Computed values

Q: What does r²SCAN give for Li2MgTiO4 (I-4)?
A: The εs is 7.
Measurements on Li2MgTiO4 (Fm-3m) find a static permittivity of 17.25 (ceramic, at microwave frequency).

Q: What does r2SCAN+rVV10 give for Cu1 I4 Tl3 (I-43m, No. 217)?
A: The εs is 16.